We ran r²SCAN on a (110) slab of AlCo2Mn2 (I4/mmm, No. 139) and found that its specific surface energy is 2.09 J m-2.
We ran r²SCAN on a (101) slab of Ni11Zr36YN12 (Pmm2, No. 25) (treated as non-magnetic) and found that its specific surface energy is 1.71 J m-2.
When PbPt24Ni6Y (P4/mmm, No. 123) is calculated with r²SCAN, the volume is 15.1 A^3/atom.
We ran r²SCAN on Al3Ni2Sr (Cmcm, No. 63) and found that its compression modulus is 91 GPa.
We ran HSE06 (on a learned potential's structures, which DFT didn't relax again where its forces were small, with any size correction from that potential's own relaxations, and in HSE06's lattice) on Zr2Ac2O7 (P21, No. 4) (remark: here with no correction for the supercell's size) and found that its copper interstitial migration energy along the most favorable pathway (HSE06) is 0.45 eV.
When MoTiTe2S2 (R-3m, No. 166) is calculated with r²SCAN+rVV10, the modulus of rigidity (G) is 29 GPa and the Young's modulus is 70 GPa.
When a (100) slab of V2O5 (C2, No. 5) is calculated with r²SCAN+rVV10, the adsorption energy of undissociated CH4 with the run's XC functional is -0.13 eV.
We ran r²SCAN+rVV10 on BeTl3Cl5 (I4/mcm, No. 140) and found that its net magnetic moment μ is 0.00 μB per atom.
When ZnRh2Fe (I4/mmm, No. 139) is calculated with r²SCAN, the compression modulus is 208 GPa.
When Al9Ir2Cs (I41/amd, No. 141) is calculated with r²SCAN, the net magnetic moment μ is 0.00 μB per atom.
When TiIr2Ge (Fm-3m, No. 225) is calculated with r²SCAN, the net magnetic moment μ is 0.50 μB per atom.
When Pt8Ru8VSc15 (F-43m, No. 216) is calculated with r²SCAN (remark: the magnetic order is undecided), the highest magnetic moment on any atom is 1.83 Bohr magnetons, the μ0M is 0.00 T, the abs(P(EF)) is 0.00 % and the min(E_non-FM) − EFM is -2 meV per magnetic atom.
When Tl2AgAuHfTe4 (Pccm) is calculated with r²SCAN, the D_calc is 7.82 g/cm³, the ΔE vs. competing phases is 35 meV per atom and the atomization energy per atom is 3.36 eV/atom.
We ran the study of doping limits (r²SCAN+rVV10, against HSE06's band edges) on Bi2OS2 (P4/nmm, No. 129) and found that its E_CBM − E_pin for n-type doping is -0.06 eV and its VBM-referenced Fermi energy at the hole-doping limit is 0.48 eV.
When the (201) surface of CuO (P42/mmc) is calculated with r²SCAN+U+rVV10 (remark: perhaps lowered by a distortion), the specific surface energy is 1.49 J m-2.
When SnMgF6 (R-3, No. 148) is calculated with DD-r²SCANH with spin-orbit coupling, the computed Eg is 11.97 eV.